[PET-OMat-S (machine-learned potential)] MoTaSe3Te, free-standing 2D crystal, in-plane strain: +2%, biaxial: energy relative to the unstrained cell = 8.541 meV/atom, mean in-plane stress, positive in tension = 1.985 N/m
[PET-OMat-S (machine-learned potential)] HfGe4SiN8 (C2/m), -2.25% uniaxial strain along [001], other dimensions held: energy relative to the unstrained cell = 7.533 meV/atom, uniaxial stress, positive in tension = -10.56 GPa
[DFT-PBE] orthorhombic Ni2CoFe3 (Pmmm, #47): density of states within about 0.2 eV of the Fermi level = 0.883 states/eV per atom, spin polarisation near the Fermi level = -58.40 %, largest spin moment on one atom = 2.651 μB
[DFT-PBE] B2NAs (R3m): volume = 9.9 Å³ per atom
[DFT-PBE] trigonal ScYBN3 (P3m1, #156): density = 4.904 g/cm³, mean distance to the nearest neighbour = 2.150 Å, lattice constant a = 3.151 Å, lattice constant c = 7.352 Å, mean distance from the B site to its 6 nearest neighbours = 2.046 Å
[MACE-MPA-0+D3(BJ) (machine-learned potential)] orthorhombic TiZrCa2O6 (Pmm2, #25) (remark: without LO-TO splitting): top optical phonon = 769 cm⁻¹
[WC] trigonal AlScBiN3 (P3m1, #156) (remark: doubtful: the gap is so narrow that the bands may be crossed or inverted): calculated band gap = 0.14 eV
[DFT-PBEsol] orthorhombic InScLaN3 (Imm2, #44): shear modulus (Hill average) = 36.42 GPa, Young's modulus (Hill average) = 97.85 GPa, Poisson's ratio (Hill average) = 0.344, longitudinal speed of sound in a polycrystal = 4.844 km/s, transverse speed of sound in a polycrystal = 2.365 km/s